Simulation summary

ωB97X-D3(BJ) gives gaseous SiMe3Et⁺ (doublet, cation of: ethyltrimethylsilane) a zero-point energy of 4.744 eV.
ωB97X-D3(BJ) gives gaseous Hf(NMe2)3(OiPr)⁻ (doublet, anion of: tris(dimethylamido)(isopropoxo)hafnium) (remark: the ion is at best metastable) a zero-point energy of 9.277 eV.
ωB97X-D3(BJ) predicts that gaseous IrCp(CO)2⁻ (doublet, anion of: dicarbonyl(cyclopentadienyl)iridium) has a zero-point energy of 2.667 eV.
ωB97X-D3(BJ) predicts that gaseous Ga(O)H⁺ (doublet, cation of: hydridooxogallium) has a zero-point energy of 0.243 eV.